CsLaPbF₆ [P3], neutral H interstitial (Hᵢ), calculated in a cell of 27 atoms by DSH (remark: doubtful: a hybrid seldom loses a moment, so this one has probably kept a false state from its start) → calculated maximum gap around the Fermi energy 6.113 eV, calculated HOMO-LUMO gap 0.000 eV, total magnetic moment per cell 0.000 μB, highest spin moment of any atom 0.000 μB
Mo₂AsP₂ [Cm] by PET-MAD-S 1.6 (machine-learned potential) → E_form -0.5 eV/atom
β-BaV₂P₄O₁₄ by DFT (PBEsol) → calculated maximum gap around the Fermi energy 2.642 eV, calculated HOMO-LUMO gap 0.000 eV
K₂Mo₃As₃ [P-6m2], P at the As position (PAs) (site 1 of 2), 1 of 12 replaced by HSE06 hybrid DFT → density of states within about 0.4 eV of the Fermi energy 0.307 states/eV per atom
(100) Be₂SnGeP₄ surface [I-4], t_film = 13.2 Å by HSE06 hybrid DFT (remark: doubtful: the cells may differ in a second way, such as a distortion that only some of them made, so their differences needn't come from the stated change) → calculated minimum direct band gap 0.530 eV
La₆UO₁₂ [R-3], neutral La vacancy (VLa), 38-atom simulation cell, with respect to the elemental phases by MACE-MPA-0 (machine-learned potential) → energy of formation 12.0 eV
RuCd2C6N6 [P-31m], As substituting for N, 1 in 18 by vdW-DF3-opt1 (remark: doubtful: it includes the strain energy of another functional's geometry) → energy of substitution 3.3 eV
Sr₂Ir₃AgSn₄ [P-4m2], Cu at the Ag position (CuAg), 1 of 4 replaced by HSE06 hybrid DFT → energy of substitution -0.2 eV
RhAl3 [P63/mmc], Si substituting for Al (3-fold site), 1 in 24 by AM05 → density of states within about 0.4 eV of the Fermi energy 0.262 states/eV per atom
CaCu₈As₄ [I4/m] by DFT (PBEsol) (remark: without LO-TO splitting) → highest-frequency Γ mode without LO–TO splitting 251 cm⁻¹
CdZn6S7 [C2], neutral Zn vacancy (site 3 of 3), 28-atom cell by DD-RSH-CAM (remark: doubtful: the moment doesn't fit the electron count, so bands are partly filled on this k-mesh) → calculated maximum gap around the Fermi energy 2.790 eV, calculated HOMO-LUMO gap 0.000 eV, total magnetic moment per cell 1 μB, highest spin moment of any atom 0.385 μB
V₄GaC₃ [P6₃/mmc], S at the C position (S_C) (site 1 of 2), 5.56% S substitution by PBEsol+DMFT → long-time d-shell moment in the paramagnet (maximum over sites) 0.148 μB, maximum short-time (τ = 0) d-shell moment 1.794 μB
Sr₂ZnTe₂F₂ [P-4m2], O at the F position (OF) (site 2 of 2), 1 of 8 replaced by HSE06 hybrid DFT → calculated maximum gap around the Fermi energy 2.393 eV, calculated HOMO-LUMO gap 0.000 eV, total magnetic moment per cell 1 μB, highest spin moment of any atom 0.105 μB
(100) InAl₄PSb₄ surface [I-4], t_film = 14.4 Å by HSE12 → ionization potential 5.4 eV
Sn5HgSe6 [C2/m] by PET-OMat-S (machine-learned potential) → volume 27 A^3/atom
(110) MgZrCo₂ surface [Fm-3m], t_film = 4.3 Å by EAM (force field) → surface formation energy 1.4 J m-2
MoCrAs3P [Cm] by rMS-RPBEl → density of states within about 0.4 eV of the Fermi energy 0.371 states/eV per atom
TiRh₅ [Cmmm], Zr at the Ti position (ZrTi), 1 of 6 replaced by r2SCAN+rVV10 → energy of substitution 0.0 eV
Hf2ZrS2Se4, neutral S-on-Se antisite (next to 2 Hf and 1 Zr) in a sheet, 27-atom cell, from the pure elements by r2SCAN+SOC (remark: doubtful: it includes the strain energy of another functional's geometry) → energy of formation -0.4 eV
W₂Fe₃Si [P6₃/mmc] by DFT (PBEsol) (remark: without LO-TO splitting) → highest-frequency Γ mode without LO–TO splitting 481 cm⁻¹
Y₆Pt₁₃Ga₄ [Im-3m], Ag at the Pt position (AgPt) (6-fold site), 1 of 26 replaced by r2SCAN meta-GGA → unit-cell edge length a 9.514 angstrom, average distance from the dopant site to its 6 nearest neighbors 2.940 angstrom, volumetric strain based on volume per atom 0.540 %
(110) Co₂ZnSi surface [P4/mmm], t_film = 7.6 Å by r2SCAN meta-GGA → surface formation energy 2.1 J m-2
In2Si2O7 [C2/m] by GW (G0W0@HSE06) → calculated maximum gap around the Fermi energy 5.801 eV, calculated HOMO-LUMO gap 5.801 eV
Au₅Cu₇ [C2/m], neutral Au vacancy (VAu) (next to 5 Au and 7 Cu), 36-atom simulation cell, Cu-rich chemical potentials by MS1 (remark: doubtful: it includes the strain energy of another functional's geometry) → energy of formation 1.1 eV